First-principles data

formula	case	functional	distance between the Si and Cl atoms of the bond being made [Å]	BO_Mayer(Si–Cl) of the forming bond
the transition state of the gas-phase reaction SiCl3(CH2CH2CH3) + Si(OCH3)(OSiH3)3 → SiCl2(OCH3)(CH2CH2CH3) + SiCl(OSiH3)3	singlet path; second reactant: a molecular model of a methoxy group; surface modeled: silica	ωB97X-D3(BJ)	2.48	0.50